First-principles data

rhombohedral Sr₆P₃N (space group R3̄, rhombohedral) was studied in r²SCAN+rVV10, where its P 3p electron count per atom (filled states) equals 4.9, its occupied P 3p band centre relative to the VBM equals -0.86 eV, its N 2p electron count per atom (filled states) equals 4.9 and its occupied N 2p band centre relative to the VBM equals -0.59 eV. Within r2SCAN, tetragonal Zn₄Au₅Sc (space group P4/mmm, tetragonal) is found to have a mean atomic volume of 16.3 Å3/atom. Within r²SCAN+rVV10, monoclinic PdAsTe₄ (space group P2/m, monoclinic) is found to have a λ_dip (reflectance) of 520 nm and a R at the reflectance dip of 55 %. Experimentally, ZnSnO3 (R3c) has a band gap of 3.4 eV. LiNbO3-type zinc metastannate (space group R3c, rhombohedral) was studied in GW (G0W0@r²SCAN), where its calculated minimum direct energy gap equals 3.57 eV, its quasiparticle residue at the top of the valence band equals 0.77, its quasiparticle weight at the conduction band minimum equals 0.83, its bandgap calculated with spin–orbit coupling (SOC) equals 3.56 eV and its calculated smallest same-k valence-to-conduction gap with SOC equals 3.56 eV. Within r2SCAN, tetragonal PtCaAs (space group I4₁md, tetragonal) is found to have a shear modulus μ of 33.8 GPa, a modulus of elasticity of 90.7 GPa, a Poisson's coefficient ν of 0.34, a density of 8.00 g/cm^3, a bulk modulus under hydrostatic loading of 90.3 GPa and a universal anisotropy of 0.22. monoclinic Zn₃Rh₂La₂ (space group C2/m, monoclinic) was studied in r2SCAN, where its elastic constant C44 equals 56.1 GPa, its elastic constant C55 equals 42.7 GPa, its elastic constant C66 equals 16.8 GPa, its elastic constant C15 equals -1.7 GPa, its elastic constant C25 equals 1.8 GPa and its elastic constant C35 equals 14.7 GPa. rhombohedral Sn₅O₂₅P₆ (space group R3̄, rhombohedral) was studied in r2SCAN, where its P–O nearest-neighbor distance equals 1.51 Å and its Sn–O nearest-neighbor distance equals 1.88 Å. Ba4HfS6 (space group R-3c) was studied in r²SCAN+rVV10, where its calculated smallest same-k valence-to-conduction gap with SOC equals 2.47 eV. Within r2SCAN, cubic SnZnCu (space group F4̄3m, cubic) is found to have a mean atomic volume of 18.0 Å3/atom. rhombohedral FeBiF₆ (space group R3̄, rhombohedral) was studied in r²SCAN+U, where its energy above hull (E_hull) equals 54 meV atom⁻¹, its density equals 5.17 g/cm^3 and its formation energy with SOC equals -2.501 eV per atom. Within r2SCAN, monoclinic CdLaCsO₃ (space group P2₁/m, monoclinic) is found to have a mean Cs Bader volume of 36.2 Å³, a mean La Bader volume of 19.7 Å³, a mean Cd Bader volume of 20.8 Å³ and a mean O Bader volume of 17.3 Å³. Within r²SCAN+rVV10, monoclinic SnRb₃Sb₃ (space group Cm, monoclinic) is found to have an interband part of Im ε(ω) at a photon energy of 0.5 eV of 1.3, an interband part of Im ε(ω) at a photon energy of 0.75 eV of 0.87, an interband part of Im ε(ω) at a photon energy of 1 eV of 0.78, an interband part of Im ε(ω) at a photon energy of 1.25 eV of 1.9, an interband part of Im ε(ω) at a photon energy of 1.5 eV of 3.2 and an interband part of Im ε(ω) at a photon energy of 2 eV of 5.9.